Formula	Symmetry	Case	Functional	Result
CoCu₂Al	R3̄m	-	PET-OMat-S (machine-learned potential)	elastic constant C44 47.47 GPa; Poisson's ratio (Hill average) 0.348; longitudinal speed of sound in a polycrystal 5.308 km/s; transverse speed of sound in a polycrystal 2.562 km/s; elastic Debye temperature 370.5 K
ZrTe2	P-3m1	-1% biaxial strain in the (0001) plane	DFT-LDA	computed band gap 0.0 eV